Simulation summary

## SiO2/Si3N4, N atom (bonded to 3 Si at 1.71 to 1.76 Å; 6.6 Å from the defect's centre; 2.9 Å into the amorphous Si3N4 from the interface) at interstitial O (charge -2; 0.8 Å into the amorphous SiO2 from the interface) in a stack
HSE06 results
remark: one small model of the interface; atoms move off their sites
intrinsic-atomic-orbital (IAO) charge of N (ground state): -1.13 e

## Cl diffusion along the Σ17 (530)[001] symmetric tilt grain boundary in bcc Mo
RPBE results
remark: the same calculation in r2SCAN missed its lab check
segregation energy from its most stable site in bulk Mo (negative if bound): -1.76 eV

## amorphous gallium-zinc oxide (1:1 Ga:Zn), O atom (neighbours Ga at 1.77 Å (which has 4 O), Zn at 1.93 Å (4 O), Zn at 2.06 Å (4 O)), undefected host, quenched structure no. 2, broadening width 1 eV, energies corrected to reproduce the experimental peak in ZnO
LAK with a full core hole on r2SCAN geometries results
remark: not checked against measurements; a learned potential made the glass
peak cross-section of the O K-edge absorption (1st of 4 peaks): 0.79 Mb
peak cross-section of the O K-edge absorption (2nd of 4 peaks): 0.81 Mb
peak cross-section of the O K-edge absorption (3rd of 4 peaks): 0.82 Mb
peak cross-section of the O K-edge absorption (4th of 4 peaks): 0.47 Mb

## one Zr atom on free-standing monolayer 1T-HfSe2 with two Se vacancies, one in each face and as close as they can be, where it lands
r2SCAN+rVV10 results
remark: this method missed its lab check
distance from the sheet's mid-plane: 2.00 Å

## Hf(NEtMe)4 adsorbed on hydroxylated monoclinic HfO2(-111), with 2.3 terminal OH, 2.3 bridging OH and 2.3 H2O per nm², coverage 0.76 per nm², reacted: HfC12H33N4 (with H from the surface, on Hf and O)
rev-vdW-DF2//r2SCAN+rVV10 results
remark: not checked against measurements; other products may be lower
reactive adsorption energy from the gas (negative if exothermic): -1.96 eV

## amorphous indium-zinc oxide (2:1 In:Zn), H atom (neighbours Zn at 1.62 Å (which has 3 O), Zn at 1.67 Å (3 O); nearest O at 2.57 and 2.75 Å) at an O vacancy holding one H (charge -1; as H on metal; the missing O was bonded to 2 In and 2 Zn; nearest metals Zn at 2.1 Å, Zn at 2.2 Å, In at 2.5 Å, In at 2.5 Å and In at 3.2 Å)
HSE06 on r2SCAN geometries results
remark: such values missed their lab check, which had only other elements; a learned potential made the glass; the structure isn't a minimum in HSE06; it may ionize in a larger cell; metals trap two of the electrons, and in HSE06 such forms are almost never as stable as charge +1; includes a lasting rearrangement of the glass
quadrupole coupling C_Q of ²H: 0.057 MHz
field-gradient asymmetry η: 0.76

## complex of one oxygen vacancy and 2 hydrogen atoms near the interface of SiO2 on the polar surfaces of GaN, interface 1 between GaN (Ga face, (0001)) and amorphous SiO2, 0.7 Å into the SiO2
HSE06 results
remark: one site in one model; the passivant doesn't stay bonded at the defect
net spin moment (charge state +4): 0.00 μB

## rutile tin dioxide in P42/mnm, zinc–hydrogen complex (Zn_Sn–H_i), q = 0, S = 1/2, approximately C1 symmetry
r2SCAN on HSE06 geometries results
net spin on all the H atoms: 0.00 electrons
net spin on all the O atoms: 1.02 electrons
net spin on all the Sn atoms: -0.02 electrons
net spin on all the Zn atoms: 0.00 electrons

## hydroxylated monoclinic ZrO2 (001) facet with 7.5 μ-OH groups per nm², N atom (in C12H29N3Ta; bonded to 2 C and Ta) of the adsorbed product of the step O-H* + Ta(NtBu)(NEt2)3 → O-Ta(NtBu)(NEt2)2* + HNEt2, adsorption density 0.93 nm⁻²
r2SCAN on r2SCAN+rVV10 geometries results
remark: the product may have lower forms
Bader charge of N (ground state): -1.23 e
Bader charge of N (with the core hole, counting its charge): -1.18 e
adsorbate's gain of Bader electrons with the core hole (which overstates the charge transfer): 0.18

## protolytic elimination of HI from SiH2I2 + CH3CH(CH3)OH to form SiH2IOCH(CH3)2 in the gas phase
r2SCAN-D4//ωB97X-D3(BJ) results
reaction enthalpy at 298 K: -29.2 kJ/mol

## (La, Mo)-codoped t-HfO2 (P42/nmc) with dopants on 12.5% and 6.25% of cation sites, respectively, zero stress, one Hf26La4Mo2O64 special quasirandom structure (SQS)
LDA results
remark: the same calculation in r2SCAN+rVV10 missed its lab check; the tetragonal cell is distorted, and is tetragonal only on average
mean static permittivity (at fixed strain): 35.1
lowest principal static permittivity (at fixed strain): 24.6
middle principal static permittivity (at fixed strain): 33.7
highest principal static permittivity (at fixed strain): 47.0

## monoclinic (P21/c) Hf0.75Zr0.25O2 with Y on 12.5% of the cation sites and compensating vacancies on 3.12% of the O sites, stress-free, one quasi-random Hf21Zr7Y4O62 cell
PBEsol results
remark: not checked against measurements
theoretical band gap (counting any defect levels): 3.58 eV

## unsupported 6-cation-layer (001) slab cleaved from ferroelectric o-ZrO2 (Pca21), polar axis along c, 1×2 supercell (53 Å²) with 2 OH⁻ adsorbed on the positive surface and 2 H⁺ on the negative, 1 Hf substituting for Zr in the positive surface's outermost cation layer
LDA on r2SCAN+rVV10 geometries results
remark: not checked against measurements; sensitive to the arrangement of H
change on doping in the vacuum-level step (polarization's positive face minus polarization's negative face): 0.05 eV

## SiI2CH3* → SiICH3* + I* on the Sc/Si-terminated ScSi(010) surface (lattice constants c < a < b)
harmonic transition-state theory on r2SCAN+rVV10//rev-vdW-DF2 results
remark: the same calculation in rev-vdW-DF2 missed its lab check on barriers; further bonds break past the saddle
log10 of the forward rate constant in s⁻¹ (200 °C): 5.9
log10 of the forward rate constant in s⁻¹ (300 °C): 7.3
log10 of the forward rate constant in s⁻¹ (400 °C): 8.2

## a Ge dangling bond (backed by three Ge) near the interface of Al2O3 on Ge(001), 0.6 Å into the Ge from interface 2, the lower (001) face of Ge against Al2O3, total charge 0, reaction: among the atoms of Ge• + HCl, a step that breaks O-Al, Al-Cl, O-H and Al-Cl and forms Ge-Cl, Ge-H and Al-O
HSE06 results
remark: one path at one site in one model; not checked against measurements
reaction energy (final less initial state): 2.10 eV

## a-InGaZnO4 (6.9 OH/nm²), loss peak (mostly the O-H stretch of OH bonded to Ga) in the infrared difference spectrum (after less before, reacting groups only, field normal to the surface, 20 cm-1 line width) of the step O-H* + SiMe3(NMe2) → O-SiMe3* + HNMe2, A_cell = 1.2 nm²
r2SCAN+rVV10 results
remark: such values missed their lab check in r2SCAN+rVV10; one small patch, and a learned potential made the glass; the product may have lower forms
harmonic wavenumber: 3814 cm-1

## TaN in P-6m2, Ge on Ta's site, rich limits set by the pure elements or spontaneous vacancies, ignoring other compounds
RPBE on r2SCAN geometries results
remark: not checked against measurements
solution energy (Ta-rich, Ge from bulk Ge): 4.20 eV
solution energy (N-rich, Ge from bulk Ge): 2.31 eV

## Ge-O hydrolysis step in acidic wet etching of GeO2 (modeled by the Ge(OGeH3)(OH)2-OGeH3 cluster) with aqueous H3O⁺, plus 3 explicit H2O, etchant conc. 1 M, proceeding associatively
PBE0-D3(BJ)/SMD//B3LYP-D4 results
remark: this method missed its lab check; probably too high, as the hydronium must stay beside the bond
Gibbs energy barrier at 25 °C (largest rise from the reactants or any minimum reached first): 46.1 kJ/mol
log10 of the Eyring rate per bond in s⁻¹ (25 °C, 1 mol/L of etchant): 4.7

## diamond (carbon), nitrogen in an interstitial position (N_i), charge 0, C2v symmetry, atom: the defect's N, with 3 C as neighbours
r²SCAN results
on-site force constant (stiffest axis, with all other atoms held): 106.9 eV/Å²
on-site force constant (middle axis, with all other atoms held): 69.9 eV/Å²
on-site force constant (softest axis, with all other atoms held): 11.3 eV/Å²

## Al3O3N in non-crystalline form, reaction Al-O + NH3 → Al-NH2 + H-O of one molecule with one Al-O bond, cleavage of one typical 1.86 Å bond between the attacked Al (bonded to 5 O, 1 N) and O (bonded to 3 Al, at 129° and 140° to the cleaved bond)
r2SCAN+rVV10 results
remark: this method missed its lab check on reaction energies; a learned potential made the glass; other bonds change too; the search is unsure in glasses with a metal; includes a lasting rearrangement of the glass
reaction energy (from the free gas and the empty glass, negative if favourable): 2.41 eV

## cubic yttrium oxide in Ia-3, silicon replacing yttrium (Si_Y), charge +2, spin 1/2, on the Y site with 6 O at a mean 2.28 Å, about C1 symmetry, nucleus: O with 3 Y at 2.23 to 2.34 Å, with the most spin
r2SCAN on HSE06 geometries results
remark: in a test radical the isotropic part was over 25% off the all-electron value
isotropic ¹⁷O hyperfine coupling a: -86.1 MHz
axial ¹⁷O hyperfine coupling b (A∥ = a + 2b): -111 MHz

## clean Si(001)-2×1, reaction GeH3C4H9(g) → GeH2C4H9* + H* (dissociative adsorption) at neighbouring atoms of two dimers in one row (bare Si and bare Si), 2.36 nm² cell
r2SCAN+rVV10 results
remark: a state with two lone dangling bonds may have a lower, spin-polarized form
length of the new Ge-Si bond in the product: 2.39 Å
length of the new H-Si bond in the product: 1.49 Å

## Mg at the (221)[1-10] Σ9 STGB of fcc Rh, substitutional at Rh site, 1.15 solute atoms/nm²
LAK + Landauer transport results
remark: the same calculation in r2SCAN missed its lab check on pure metals' clean boundaries; may not be converged
specific resistance added to the clean boundary's: 0.060 fΩ m²
specific resistance: 0.457 fΩ m²
mean electron reflection probability: 50.9 %
Landauer conductance per area: 1.115 ×10¹⁵ S/m²

## bare TiSi2 (001) substrate (C54 phase), C atom (in C3H9Si; bonded to 3 H and Si; one of 2 alike) of reacted SiMe3F (split into C3H9Si (on Si and Ti) and F (on Ti)), adsorption density 0.64 nm⁻²
PBEsol ΔSCF on r2SCAN+rVV10 geometries results
remark: its lab check passed, but had no case like this; the thin slab distorts; the surface is metastable, as it has a lower form; other products may be lower
core-level C 1s binding energy (from the Fermi level, calibrated to one measured line): 284.42 eV

## c-boron nitride, bismuth replacing boron (Bi_B)
r2SCAN with HSE06 band edges results
highest stable charge: 2 e
lowest stable charge: 0.00 e

## a-InGaZnO (In:Ga:Zn = 3:1:1), Zn atom (with a share of the trapped electrons; neighbours O at 1.98, 1.99 and 2.04 Å; nearest metal In at 2.57 Å; 1.54 Å from the defect) at an O vacancy (charge 0; the missing O was bonded to 2 In and 2 Zn; nearest metals Zn at 1.5 Å, In at 1.9 Å, In at 2.3 Å, Zn at 2.3 Å and Zn at 3.5 Å)
HSE06 ΔSCF on r2SCAN geometries results
remark: not checked against measurements; a learned potential made the glass; it may ionize in a larger cell
core-level Zn 2p binding-energy shift (relative to its element's mean in the defect-free film): -0.09 eV

## wurtzite GaN with Ca on 12.5% of the cation sites and Ge on 12.5% of the cation sites, stress-free, one quasi-random Ga36Ca6Ge6N48 cell
r²SCAN results
remark: not checked against measurements
electromechanical coupling kt²: 2.1 %

## α-TeO2 in P41212, Se on O's site
r²SCAN results
distance from the Se atom to its nearest neighbour, O (charge +4): 1.74 Å
displacement of the Se atom from the lattice site (charge +4): 1.08 Å
distance from the Se atom to its nearest neighbour, O (charge +2): 1.84 Å
displacement of the Se atom from the lattice site (charge +2): 0.78 Å
distance from the Se atom to its nearest neighbour, Te (charge 0): 2.46 Å
displacement of the Se atom from the lattice site (charge 0): 0.46 Å

## rock-salt GaN co-doped with 25 at.% Zn and 8.33 at.% W (cation basis), zero stress, one Ga32Zn12W4N48 special quasirandom structure (SQS)
PBEsol results
remark: not checked against measurements
lattice constant a: 4.277 Å

## Co thermal ALD on the Co(0001) surface with Co(acac)2 as the precursor and NH3 as the co-reactant, doses: 10 Pa for 2 s then 100 Pa for 10 s, with 5 s purges, acac: acetylacetonate
a mean-field microkinetic model on rev-vdW-DF2 (worse than guessing on published processes) results
remark: this model missed its lab check; may miss an oxide, with no Hubbard U; the model has no sink for the precursor's carbon, so any that stays limits growth; saturation is unsure, as dense layers rebuild the surface; no growth of Co, with solid C favoured; that may be false, as this functional puts deposition too far uphill
net Co growth per cycle (100 °C): 0.00 atoms/nm²
net Co growth per cycle (200 °C): 0.00 atoms/nm²

## clean (100) face of germanium with p(2×2)-ordered buckled dimers, band of the symmetric N-C stretch of CH3 bonded to N (the higher in wavenumber of 2 such; 3 modes per cell) at the reacting site after the step Hf(NMe2)4 → Hf(NMe2)3* + NMe2*, A_cell = 1.3 nm²
r2SCAN+rVV10 results
remark: the product may have lower forms
harmonic wavenumber of the band's lowest mode: 953 cm-1
harmonic wavenumber of the band's highest mode: 973 cm-1
harmonic wavenumber (as seen by a field normal to the surface): 970 cm-1
harmonic wavenumber (as seen by a field parallel to the surface): 955 cm-1

## cubic platinum dialuminide (PtAl2) in Fm-3m, titanium replacing platinum (Ti_Pt)
RPBE on r2SCAN geometries results
remark: not checked against measurements
solution energy (against bulk Ti and bulk Pt): 4.21 eV